compound, symmetry, functional, average volume per atom [Å^3/atom]
hexagonal U3NbSb5, "P6_3/mcm, #193", r²SCAN+rVV10, 25.2
rhombohedral Pb3Tm4O9, "R3, #146", DFT (r2SCAN), 15.6
hexagonal BaBeSiO4, "P6_3, #173", DFT (r2SCAN), 13.0
monoclinic NbNCl, "P2_1/m, #11", r²SCAN+rVV10, 17.4
Mn2PCl, P-6m2, r²SCAN+rVV10, 18.0
tetragonal PaSb2, "P4/nmm, #129", r²SCAN+rVV10, 27.0
Hf4Ir7Si6, Im-3m, DFT (r2SCAN), 15.2
triclinic CaCeMoO6, "P-1, #2", r²SCAN+U, 13.0